First-principles data

## monoclinic HfO2 (P21/c), Lu_Hf–Ta_Hf, charge -1, spin 1/2, about C1 symmetry, nucleus: Ta with 7 O at 2.00 to 2.24 Å, part of the defect and with the most spin
DD-PBE0 on HSE06 geometries results
integrated spin magnetization in the atom's Voronoi volume: 0.673 electrons